EAM (force field) gives FeCoNi (No. 156) an atomic volume of 11.3 Å3/atom. DFT (PBE) gives Li$_2$IrGa (No. 216) a DOS within ~0.4 eV of E$_F$ of 0.288 states/eV per atom. r2SCAN meta-GGA predicts that $\mathrm{V_{Sc}}^{0}$ (site 3 of 3) in B-type scandium oxide (No. 12) (45-atom host supercell) has a calculated largest energy gap near the Fermi level of 3.283 eV and a calculated ε(lowest unoccupied) − ε(highest occupied) of 0.000 eV. As measured, undoped Sc2O3 (Ia-3) has a band gap of 6.0 eV (approximate). MACE-MPA-0 (machine-learned potential) gives the (11$\bar{2}$0) facet of CdHg$_2$S$_3$ (No. 156) (d$_{slab}$ = 8.3 Å) a surface energy γ of 0.20 J/m2.